DFT results

HfZr4N5 in I4/m; LAK; electronic density of states near the Fermi level (within about 0.2 eV): 0.344 states/eV per atom
PtInSn in F-43m; WC; electronic density of states near the Fermi level (within about 0.2 eV): 0.314 states/eV per atom; ⟨vF⟩: 10.53 10⁵ m/s